crystal & symmetry & case & functional & formation energy [eV] \\
\hline
Mo3VS6Se2 & No. 187 & point defect v_Se^{×}, 36-atom supercell, referenced to the pure elements & rVV10 & 1.09 \\
ZrGe2Si3N8 & No. 9 & point defect Si_Ge^{×} (site 1 of 2), 28-atom supercell, referenced to the pure elements & HSE06 & -2.19 \\
CsCdZn3As3 & Pmm2 & neutral As vacancy (next to 2 Cd and 6 Zn), 32-atom cell, from the pure elements & r²SCAN & 1.43 \\
TiW2Al5 & P4/mmm & neutral Al-on-Ti antisite, 32-atom cell, from the pure elements & r²SCAN & 0.28 \\